Crystal	System	Functional	Remark	Result
In-Ga-Zn oxide (amorphous, 2:2:1 metal atomic ratio)	In atom (bonded to 6 O; 3.73 Å from the defect) at interstitial H (charge -1; as H on metal; nearest metals Ga at 1.7 Å, Zn at 1.7 Å, In at 3.0 Å, Ga at 3.0 Å and In at 3.2 Å)	r2SCAN	not checked against measurements; a learned potential made the glass; usually not the lowest form at this charge; includes a lasting rearrangement of the glass; without the cell's charged background, about 0.2 eV higher per unit of positive charge; with the core hole its sign may differ	initial-state In 1s binding-energy shift (relative to its element's mean in the defect-free film) 0.20 eV; initial-state In 1s binding-energy shift (relative to the same atom without the defect) -0.31 eV
ionizing electron–Ni(CO)2(N2) collision producing Ni(CO)2 + N2⁺ + 2e in the gas phase	-	PBE0-D3(BJ)//ωB97X-D3(BJ)	not checked against measurements	thermochemical threshold energy at 0 K 16.37 eV
surface reaction Si2H6_ads → SiH3SiH2_ads + H_ads on Mo(110) with 4.5 × 10¹⁴ cm⁻² of preadsorbed N(CH3)2	slab cell with a surface area of 1.12 nm²	optB88-vdW//rev-vdW-DF2	the same calculation in rev-vdW-DF2 missed its lab check on clean surfaces' barriers; the saddle is mainly another motion than the bond's breaking	energy of the transition state relative to the gas-phase reactant 0.51 eV
CH3-terminated Si(111) (one CH3 per top-layer Si)	etch step (*Si)3Si(CH3) + HCl(g) → (*Si)2SiCl(CH3) + *SiH (HCl breaking the Si-Si back bond), A_cell = 1.15 nm²	transition-state theory on HSE06-D3(BJ)//r2SCAN+rVV10 with a CCSD(T) cluster correction	r2SCAN+rVV10 missed its lab check on barriers	log10 of the rate of crossing the barrier in s⁻¹ (from the gas at 1 Torr, per free site, 25 °C) -36.0; log10 of the rate of crossing the barrier in s⁻¹ (from the gas at 1 Torr, per free site, 250 °C) -19.5; log10 of the rate of crossing the barrier in s⁻¹ (from the gas at 1 Torr, per free site, 600 °C) -10.6; log10 of the rate constant of crossing the barrier in s⁻¹ (from the adsorbed state, 25 °C) -28.9